the product complex of the gas-phase ligand exchange WBr5 + Al(CH3)3 → W(CH3)Br4 + Al(CH3)2Br, doublet by ωB97X-D3(BJ) -> d(W–Br) for the bond broken by the reaction 2.68 Å, Mayer bond index of the W-Br bond that the reaction cleaves 0.58, d(Al–C) for the bond broken by the reaction 3.68 Å, Mayer bond index of the Al-C bond that the reaction cleaves 0.00, d(W–C) for the bond formed by the reaction 2.13 Å, Mayer bond order of the W–C bond formed in the reaction 1.13